Calculated properties

formula  system  theory  remark  N 1s XPS chemical shift vs. N bonded to 2 C and one Si in gas-phase BDMADMS [eV]
α-cristobalite SiO<sub>2</sub>(101) surface with 4.9 F atoms per nm²  N atom (bonded to 2 C and Si, and to Si of the surface) of intact adsorbed SiMe2(NMe2)2, at a coverage of 0.61/nm²  HSE06 ΔSCF on r2SCAN+rVV10 geometries  not checked against measurements  2.08